Simulation summary

hybrid DFT (HSE06) run on F6MgMo in P-31c, no. 163, +1.6% biaxial strain in (0001), no Poisson relaxation finished: largest local spin magnetic moment μ_spin = 1.296 Bohr magnetons, E(ε) − E(0) = 1.221 meV atom⁻¹, direction-averaged in-plane stress σ_ip (positive for tension) = 0.889 GPa
DFT (r2SCAN) run on GeHfIrMn in F-43m, no. 216 finished: electron band mass = 0.38 m₀
SevenNet-l3i5 (machine-learned potential) run on C4Cu4Lu3Y in Pmm2, no. 25 finished: energy relative to the ordered I-42m structure = -0.874 meV atom⁻¹
MACE-MPA-0+D3(BJ) (machine-learned potential) run on LaAuS2 in Pc (remark: without LO-TO splitting) finished: ω_max(Γ) = 371 1/cm
mBJ run on NbO6Pb2Y in C2/m, no. 12 finished: directionally averaged hole effective mass (harmonic mean) = 0.887 m₀
HSE06+D3(BJ) run on C12H16NiO2Se8 in P-1, no. 2, lattice parameters set to C12H16NiO2S8 values (remark: doubtful) finished: directionally averaged hole effective mass (harmonic mean) = 1.414 m₀
MACE-MPA-0 (machine-learned potential) run on Cu2GaMn in Fm-3m, no. 225, Fm-3m starting geometry (remark: without LO-TO splitting) finished: ω_max(Γ) = 198 1/cm
mBEEF run on chalcopyrite AgAlSe2 in I-42d, no. 122 finished: formation enthalpy = -0.72 eV/atom
DFT (r2SCAN) run on LuCrRh6 in P4/mmm finished: density = 12.16 g/cc, mean nearest-neighbour (NN) spacing = 2.639 Å, lattice parameter a = 3.851 Å, length of lattice vector c = 7.773 Å, Lu-site bond length averaged over the 12 nearest neighbours = 2.818 Å
r2SCAN-L run on Cu2Ge2SSe3 in Cmmm, no. 65 finished: DOS near E_F (about ±0.2 eV) = 0.521 states/eV per atom
DFT-PBEsol run on CdMg7S6Se2 in P3m1, no. 156 finished: V/N = 23.7 Å³ per atom
DFT (r2SCAN) run on AsBiRb2Sn2 in P3m1, no. 156 finished: arithmetic mean of the Voigt and Reuss shear moduli = 14.24 GPa, E_Hill = 35.65 GPa, elastic modulus C11 = 44.72 GPa, elastic modulus C12 = 16.67 GPa, elastic modulus C13 = 14.18 GPa
DFT (r2SCAN) run on Ag2AsF5O in Imm2, no. 44, +2% equibiaxial strain in (001) finished: V/N = 17.3 Å³ per atom
AM05 run on FeTl5Y in I4/mmm, no. 139 finished: DOS near E_F (about ±0.4 eV) = 0.583 states/eV per atom, largest local spin magnetic moment μ_spin = 2.283 Bohr magnetons
PET-OMat-S+D3(BJ) (machine-learned potential) run on AsCa4Cs4PSb2 in Aem2, no. 39 finished: transverse elastic wave velocity in the polycrystal = 1.603 km s⁻¹, Debye temperature from elastic constants = 157.7 K
mBJ run on Mg7S5Se2 in R-3m, no. 166, -2.4% equibiaxial strain in (0001) finished: directionally averaged hole effective mass (harmonic mean) = 0.568 m₀